{"compound": "clinopyroxene SrMnGe2O6", "method": "r2SCAN+U", "Vzz at the Sr nucleus [×10²¹ V/m²]": 7.02, "EFG asymmetry parameter η at the Sr site": 0.24, "magnitude of the Sr quadrupole coupling constant [MHz]": 51.8, "highest nuclear quadrupole resonance frequency of strontium [MHz]": 8.59, "Vzz at the Mn nucleus [×10²¹ V/m²]": 1.28, "EFG asymmetry parameter η at the Mn site": 0.92}
{"compound": "orthorhombic Ba5Sn2Sb6", "space_group": "Pbam", "method": "r2SCAN+rVV10", "Vzz at the Sn nucleus [×10²¹ V/m²]": -4.50, "EFG asymmetry parameter η at the Sn site": 0.59}
{"compound": "Ca2La3Si3O13", "space_group": "P63/m", "method": "r²SCAN", "Vzz at the Ca nucleus [×10²¹ V/m²]": -3.59, "EFG asymmetry parameter η at the Ca site": 0.00, "magnitude of the Ca quadrupole coupling constant [MHz]": 3.54, "highest nuclear quadrupole resonance frequency of calcium [MHz]": 0.758, "Vzz at the La nucleus [×10²¹ V/m²]": -14.5, "EFG asymmetry parameter η at the La site": 0.09}
{"compound": "triclinic C18H14BrNO2", "space_group": "P-1", "method": "r2SCAN+rVV10", "Vzz at the N nucleus [×10²¹ V/m²]": -7.95, "EFG asymmetry parameter η at the N site": 0.06, "magnitude of the N quadrupole coupling constant [MHz]": 3.93, "highest nuclear quadrupole resonance frequency of nitrogen [MHz]": 3.01, "Vzz at the Br nucleus [×10²¹ V/m²]": 73.0, "EFG asymmetry parameter η at the Br site": 0.10}